DFT results

rutile GeO$_{2}$ (P4$_{2}$/mnm), interstitial Mg ($\mathrm{Mg_{i}}$) diffusion, path: the lowest for long-range travel along one line, charge +2 by PBEsol (remark: not checked against measurements) → lowest principal value of the saddle's elastic dipole less the ground state's orientation average (positive if it expands the crystal) 0.2 eV, middle principal value of the saddle's elastic dipole less the ground state's orientation average (positive if it expands the crystal) 2.2 eV, highest principal value of the saddle's elastic dipole less the ground state's orientation average (positive if it expands the crystal) 2.2 eV
intermediate of the gas-phase silylation Pt(CH3)2(cod) + Si2H6 → Pt(SiH3)(CH3)(cod) + SiH3CH3, singlet, whose only reacting bonds are the old Pt-C and the new Pt-Si; cod: 1,5-cyclooctadiene by PBE0-D3(BJ)//ωB97X-D3(BJ) (remark: not checked against measurements) → enthalpy at 298 K relative to the separated reactants -36.2 kJ/mol
gas-phase reaction MoBr4 → MoBr3 + Br by RPBE//PBE0-D3(BJ) (remark: not checked against measurements) → reaction enthalpy at 298 K 269.8 kJ/mol
conversion of adsorbed Pt(CH$_{3}$)$_{2}$ and adsorbed hydrogen into adsorbed Pt(CH$_{3}$) and adsorbed CH$_{4}$ on Pt(111) by r2SCAN+rVV10//rev-vdW-DF2 (remark: this method puts whole depositions too far uphill) → reaction energy (each species adsorbed separately) 0.16 eV
amorphous oxide with a metal composition of In:Ga:Zn = 1:3:2, O atom (bonded to 1 In and 2 Ga; 3.16 Å from the defect) at interstitial H (charge +1; as a hydroxyl; nearest metals Ga at 2.3 Å, Zn at 2.4 Å, Zn at 2.7 Å, Zn at 2.7 Å and Ga at 3.2 Å) by r²SCAN (remark: not checked against measurements; a learned potential made the glass; without the cell's charged background, about 0.2 eV higher per unit of positive charge; with the core hole its sign may differ) → initial-state O 1s binding-energy shift (relative to its element's mean in the defect-free film) 0.29 eV, initial-state O 1s binding-energy shift (relative to the same atom without the defect) 0.12 eV
a-In-Ga-O (In:Ga = 3:1) containing an H_i defect, structure 8, 180 atoms per cell by r²SCAN (remark: a learned potential made the glass; not checked against measurements) → mean energy over all O sites, relative to the most stable form found (charge +1) 1.05 eV, standard deviation of the energy over all O sites (charge +1) 0.42 eV
amorphous oxide with a metal composition of In:Ga:Zn = 1:1:2, O atom (neighbours Ga at 1.89 Å (which has 5 O), Zn at 1.97 Å (4 O), Zn at 2.08 Å (5 O), In at 2.18 Å (5 O)), defect-free quenched configuration #4 by HSE06 ΔSCF on r2SCAN geometries (remark: not checked against measurements; a learned potential made the glass) → core-level O 1s binding-energy shift (relative to its element's mean in the defect-free film) -0.61 eV
amorphous oxide with a metal composition of In:Ga:Zn = 5:1:6, O atom (bonded to 2 In and 2 Zn; 3.78 Å from the defect) at an O vacancy (charge 0; the missing O was bonded to 1 In and 3 Zn; nearest metals In at 1.5 Å, Zn at 1.5 Å, Zn at 2.4 Å, Zn at 2.9 Å and In at 3.5 Å) by HSE06 on r2SCAN geometries (remark: such values missed their lab check; a learned potential made the glass; it may ionize in a larger cell) → quadrupole coupling C_Q of ¹⁷O -3.80 MHz